Simulation summary

According to HSE06, TiPt4Al in Cmmm has a softest optical mode frequency at q = 0 (negative if unstable) of 63.87 cm^-1.

According to SevenNet-l3i5 (machine-learned potential), CdPtF6 in R-3 has a softest optical mode frequency at q = 0 (negative if unstable) of 97.24 cm^-1.

At the PBEsol level, PbCa4Te5 in I4/mmm, tetragonal shows a softest optical mode frequency at q = 0 (negative if unstable) of 26.95 cm^-1.

At the LDA level, bismuth oxyselenide in I4/mmm, tetragonal shows a softest optical mode frequency at q = 0 (negative if unstable) of 41.75 cm^-1.

At the PET-OMat-S (machine-learned potential) level, YIr4In in F-43m shows a softest optical mode frequency at q = 0 (negative if unstable) of -59.11 cm^-1.

According to HSEsol, PtTa5 in Cmmm, orthorhombic has a softest optical mode frequency at q = 0 (negative if unstable) of 104.9 cm^-1.

According to PBEsol, Sc3GaN in P63/mmc has a softest optical mode frequency at q = 0 (negative if unstable) of 98.96 cm^-1.

According to r2SCAN, Fe6AlGaSi4 in I4/mmm (+3% uniaxial strain along [001]) has a softest optical mode frequency at q = 0 (negative if unstable) of 146.3 cm^-1.

At the HSE06 level, PtCoCa2N in P4/mmm, tetragonal shows a softest optical mode frequency at q = 0 (negative if unstable) of 47.44 cm^-1.

According to r²SCAN+D3(BJ)-ATM, RuSr2H6 in Fm-3m, cubic (+3% biaxial strain in the (001) plane) has a softest optical mode frequency at q = 0 (negative if unstable) of 124.3 cm^-1, an average ε∞ of 3.959, a long-wavelength index of refraction (isotropic average) of 1.990 and an optical birefringence (extraordinary minus ordinary) of -0.011.

At the PET-OMat-S (machine-learned potential) level, Al3Ti3Si2C4 in P-3m1, trigonal shows a softest optical mode frequency at q = 0 (negative if unstable) of 35.96 cm^-1.

At the MACE-MPA-0 (machine-learned potential) level, GaInTe2 in I4/mcm, tetragonal (-1.5% uniaxial strain along [100]) shows a softest optical mode frequency at q = 0 (negative if unstable) of -30.48 cm^-1.